First-principles data

r2SCAN meta-GGA gives B substituting for Hg in cinnabar-type HgSe (space group P3221) (1 in 12) a c lattice constant of 9.832 Å, an average of the 2 shortest interatomic distances from the doping site of 2.071 Å and a lattice volume change on a per-atom basis of -4.546 %. r2SCAN meta-GGA predicts that CaAu4Al8 (space group I4/mmm) (remark: doubtful) has a c lattice constant of 5.619 Å.